adsorbate-free W(100), one impact of a neutral 8 eV He atom, perpendicular impact on a slab at 0 K, lateral offsets of 0.90 Å from an uppermost W and 1.31 Å from W lying 1.5 Å below the top, depth positive below the highest host atom
functional: r2SCAN molecular dynamics
remark: one trajectory, not a mean
projectile depth in the 19.8 fs snapshot: -0.85 Å
projectile depth in the 23.9 fs snapshot: -1.05 Å
projectile depth in the 31.1 fs snapshot: -1.63 Å
projectile depth in the 38.1 fs snapshot: -2.28 Å
projectile depth in the 44.9 fs snapshot: -2.98 Å
projectile depth in the 51.8 fs snapshot: -3.69 Å

free sheet of graphene, one impact of a neutral 35 eV Ar atom, impact along the surface normal, target point offset 0.1 Å from the center of the largest top-layer opening, initial lateral distances 1.32 and 1.36 Å to top C atoms, substrate temperature 0 K, depths referenced to the highest host atom, positive inward
functional: r2SCAN molecular dynamics
remark: one trajectory, not a mean
projectile depth in the 1 fs snapshot: -3.17 Å
projectile depth in the 6 fs snapshot: -2.52 Å
projectile depth in the 11.1 fs snapshot: -1.87 Å
projectile depth in the 16.8 fs snapshot: -1.24 Å
projectile depth in the 19.7 fs snapshot: -0.99 Å
projectile depth in the 31.8 fs snapshot: -0.55 Å

dimerized Si(100) (2×1) with a single Cl chemisorbed on every dimer atom, one impact of a neutral 5 eV H atom, incident along the normal, on a line that passes 1.91 Å from Si 1.2 Å below the top and 0.14 Å from Si 2.5 Å below the top, slab at 0 K, depths below the host's highest atom, negative above it
functional: r2SCAN molecular dynamics
remark: one trajectory, not a mean
projectile depth in the 12.4 fs snapshot: 0.33 Å
projectile depth in the 14.3 fs snapshot: 0.96 Å
projectile depth in the 16.7 fs snapshot: 1.46 Å
projectile depth in the 20.1 fs snapshot: 0.70 Å
projectile depth in the 26.5 fs snapshot: -1.10 Å
projectile depth in the 33.4 fs snapshot: -2.92 Å

bare Pt(111), one impact of a neutral 14.3 eV Xe atom, incident at 45° from the normal, on a line that passes 1.17 Å from Pt at the top and 1.94 Å from Pt at the top, slab at 0 K, depths below the host's highest atom, negative above it
functional: r2SCAN molecular dynamics
remark: one trajectory, not a mean
projectile depth in the 84.3 fs snapshot: -1.72 Å
projectile depth in the 92.6 fs snapshot: -1.67 Å
projectile depth in the 134.2 fs snapshot: -2.08 Å
projectile depth in the 173.5 fs snapshot: -2.73 Å
projectile depth in the 232 fs snapshot: -3.75 Å
projectile depth in the 271.1 fs snapshot: -4.43 Å

surface-fluorinated monoclinic HfO2(-111) (F areal density 18.3 nm⁻²), one impact of a neutral 25 eV H atom, target at 0 K, bombarded at normal incidence, line of incidence 1.14 Å from F (1.0 Å above the surface) and 1.30 Å from Hf (0.5 Å deep), depth zero at the highest host atom, negative on the vacuum side
functional: r2SCAN molecular dynamics
remark: the slab is thin for this impact; one trajectory, not a mean
projectile depth in the 42.8 fs snapshot: 10.71 Å

monolayer MoS2, one impact of a neutral 25 eV Ar atom, incident at 90° to the surface plane, undeflected path 1.44 Å from one S and 1.89 Å from a second, both in the topmost layer, target temperature 0 K, depth increasing inward from the highest host atom
functional: r2SCAN molecular dynamics
remark: one trajectory, not a mean
projectile depth in the 77.1 fs snapshot: 0.36 Å
projectile depth in the 155 fs snapshot: -0.39 Å
projectile depth in the 187.5 fs snapshot: -1.56 Å
projectile depth in the 199.2 fs snapshot: -2.17 Å
projectile depth in the 221.5 fs snapshot: -3.36 Å

rearranged form of amorphous SiO2 with F, one impact of a neutral 15 eV Ar atom, projectile launched perpendicular to the surface, aimed to miss fluorine 1.4 Å deep by 0.56 Å and silicon 2.3 Å deep by 0.92 Å, 0 K substrate, depths taken from the highest host atom, negative above it
functional: r2SCAN molecular dynamics
remark: one trajectory, not a mean; a learned potential made the glass
projectile depth in the 72.4 fs snapshot: 1.03 Å
projectile depth in the 98.1 fs snapshot: 1.11 Å
projectile depth in the 218.1 fs snapshot: 0.27 Å
projectile depth in the 344.1 fs snapshot: -0.95 Å
projectile depth in the 470.1 fs snapshot: -2.21 Å
projectile depth in the 596.1 fs snapshot: -3.60 Å